Calculations on CaFeSnF₆ (P4₂nm) with r²SCAN+U yield a ⟨μ_spin(Fe)⟩ including induced moments of 4 Bohr magnetons.
Calculations on MnInTiTe3 (P21/m) with r2SCAN (remark: With all its spins parallel, the crystal lies 31 meV per spin above this order in r2SCAN+rVV10, which is far less than in the model. So its spins don't follow the model, and none of these values can be relied on) yield a ⟨μ_spin(Mn)⟩ including induced moments of 4.49 Bohr magnetons and a ⟨μ_spin(Ti)⟩ including induced moments of 0.77 Bohr magnetons.
Calculations on V₃Mn₂Rh (P4/mmm) with r2SCAN (remark: may be wrong, to judge by measurements) yield a ⟨μ_spin(Mn)⟩ including induced moments of 2.75 Bohr magnetons.
With r²SCAN+U, we obtain for Ba₃MnGe₂O₈ (P3̄m1) a ⟨μ_spin(Mn)⟩ including induced moments of 5 Bohr magnetons.